DFT results

* water molecule taken up intact or as two OH groups by an amorphous oxide of indium, gallium and zinc in the atomic ratio 1:3:6, at a site beside a void where it rests at charge 0 as two hydroxyls, with O bonded to Zn at 1.96 Å, Zn at 2.01 Å, Zn at 2.08 Å, and O bonded to Zn at 1.96 Å, Zn at 1.97 Å: HSE06 (remark: a learned potential made the glass; not checked against measurements, and a related check on crystals missed; one site in one model) E(2 OH) − E(intact molecule) -0.57 eV